Computed values

Calculations on the aqueous cleavage of the Si-H bond of Si(GeH3)3-H (a cluster model of SiGe) by F⁻ (3 further explicit waters, etchant at 1 mol/L, associative path) with LC-ωPBE-D3(BJ)/SMD//B3LYP-D4 (remark: this method missed its lab check; the change with temperature is unreliable) yield a decadic logarithm of the Eyring–Polanyi rate per bond in s⁻¹ at 80 °C with etchant at 1 mol dm⁻³ of -8.5.

With DFT (LDA), we obtain for perovskite SrTiO3 with 1 La for Sr and 1 Al for Ti in 4 formula units (lowest arrangement found, (001) film at +3% biaxial strain, space group P1, pseudocubic axes a ≤ b) (remark: not checked against measurements; for one orientation of the dopants) an a-axis lattice constant of 3.940 angstrom, a b lattice parameter of 3.940 angstrom, a c of 3.751 angstrom, a unit-cell volume per formula unit (V/Z) of 58.24 Å3 and a mean angle subtended at a shared anion by adjacent octahedral cations of 167.4 degrees.

With rev-vdW-DF2//r²SCAN+rVV10, we obtain for the reaction Hf(CH3CN)* + 4 F* → Hf vacancy + HfF4(CH3CN)(g) at a top Hf atom (originally bonded to already come out onto the surface, 6.3 Å from its site, and has 6 F) on F-terminated m-HfO2(-111) (18.3 F nm⁻²) (on a reconstructed surface, cell area 1.31 nm²) (remark: not checked against measurements; the surface has many rebuilt forms, and lower ones may exist; the surface is metastable, as it has a lower form) an energy required for desorption of the etch product of 2.47 eV.

Calculations on an O atom (bonded to 1 In and 3 Zn; 3.27 Å from the defect) at an O vacancy (charge 0; the missing O was bonded to 2 In and 2 Zn; nearest metals Zn at 1.6 Å, In at 2.0 Å, Zn at 2.2 Å, In at 2.6 Å and Zn at 2.7 Å) in non-crystalline In-Zn oxide of metal composition In:Zn = 1:3 with HSE06 on r²SCAN geometries (remark: such values missed their lab check; a learned potential made the glass; it may ionize in a larger cell; the sign means little, as η is near 1) yield a NQCC C_Q for ¹⁷O of -2.39 MHz.

Calculations on HfCuGa (space group P63/mmc, #194) (r²SCAN geometry) with r²SCAN + spin-orbit coupling + Boltzmann transport with a constant mean free path (remark: the same calculation in r2SCAN missed its lab check; the lattice has imaginary phonons at 295 K in one or more functionals) yield a normal Hall coefficient at 295 K (low field along a, negative for n-type conduction) of 1.02 ×10⁻¹⁰ m³/C, a weak-field ordinary Hall constant at 295 K for a c-axis field (positive if hole-like) of 4.49 ×10⁻¹⁰ m³/C and an ordinary RH at 295 K (low-field limit, directional average, negative if electron-like) of 2.18 ×10⁻¹⁰ m³/C.

Calculations on P on N's site in wurtzite GaN (space group P63mc) (charge 0, C3v symmetry, local vibrational mode: the highest of 2, 2-fold degenerate, in a phonon gap) with DFT (r2SCAN) (remark: its lab check passed, but had no case like this) yield an ω_harm of 480 1/cm.

Calculations on migration of the aluminum interstitial in bixbyite yttrium oxide (path: the lowest for long-range travel, charge +3) with DFT (r2SCAN) (remark: not checked against measurements) yield a migration barrier at a hydrostatic volumetric strain of -1.5% of 1.849 eV, a migration barrier at a hydrostatic volumetric strain of +1.5% of 1.983 eV, a lowest migration barrier over all orientations under -2% biaxial strain in the (001) plane of 1.763 eV, a lowest migration barrier over all orientations under +2% biaxial strain in the (001) plane of 1.866 eV, an activation energy for migration in the most favorable orientation, uniaxially stressed along [110] to -1% strain of 1.842 eV and an activation energy for migration in the most favorable orientation, uniaxially stressed along [110] to +1% strain of 1.888 eV.

With rev-vdW-DF2, we obtain for the dissociation of adsorbed BN(CH3)2 into adsorbed N(CH3)2 and B on Mo(321) a r(B···N) of the scissile bond in the transition structure of 2.38 angstrom, a magnitude of the TS imaginary frequency with the slab atoms held fixed of 172 1/cm, a total net Bader charge of the adsorbed species in the TS geometry of -0.98 e and a zero-point energy correction to the forward activation energy of -0.08 eV.